DFT results

formula, symmetry, system, experiment, theory, remark, result
CoNiCuSn2, P3m1, +2% biaxial strain in the (11-20) plane, -, r²SCAN, -, DOS within ~0.2 eV of EF 0.563 states/eV per atom; E_strained − E_unstrained 8.376 meV atom⁻¹; mean biaxial stress (tension positive) 4.105 GPa
CaMn2Sn2, I4/mmm, -, -, LDA, -, DOS within ~0.2 eV of EF 0.679 states/eV per atom; maximum atom-resolved spin moment 3.018 μB
Zr3Ni2Ga, P4/mmm, -, -, PET-OMat-S (machine-learned potential), -, minimum optical phonon frequency ω_min at the Γ point (imaginary modes negative) 57.62 1/cm
HfPd5, P2/m, -, -, r2SCAN+SOC, -, V/N 15.5 Å^3/atom
Mg2NiO3, P-3m1, -, -, r²SCAN, -, magnetic moment 0.33 μB/atom
HfRhCuAl, F-43m, -, -, HISS, -, V/N 15.1 Å^3/atom
GaSbNP, P3m1, on the lattice of GaAlNP, -, HSE, -, minimum optical phonon frequency ω_min at the Γ point (imaginary modes negative) 18.91 1/cm
MgZn5S4Se2, P3m1, -, -, HSE12+SOC, -, calculated min. direct gap 3.004 eV
GeSiS2Se2, C2, -, -, r²SCAN, -, directional harmonic mean hole mass ⟨1/mh*⟩⁻¹ 1.203 m₀
Cu2GaAlS4, I-4, -, -, PET-OMat-S (machine-learned potential), -, E_f -0.70 eV/atom
ScPdAgZn, F-43m, -, -, r²SCAN, -, E_f -0.50 eV/atom
TiNiGe, Pnma, -, -, rev-vdW-DF2, -, V/N 14.0 Å^3/atom
Be2SnZn2Te5, Imm2, -, -, r²SCAN, doubtful, mean electronic dielectric constant ε∞ 9.315; static refractive index n(0) averaged over directions 3.052
Ga5PAs4, I-4m2, on the lattice of In5PAs4, "unstrained GaP0.2As0.8 (alloy, F-43m): band gap 1.65 eV (300 K, direct, electroreflectance)", r2SCANh, "doubtful: the k-mesh, or the interpolation on it, may be too coarse", calculated bandgap 0.22 eV
LaTi2CoPd, I4mm, -, -, MACE-MPA-0 (machine-learned potential), -, minimum optical phonon frequency ω_min at the Γ point (imaginary modes negative) 84.48 1/cm
LiCaN, P42/mmc, -, -, PET-MAD-S 1.6 (machine-learned potential), -, B0 67 GPa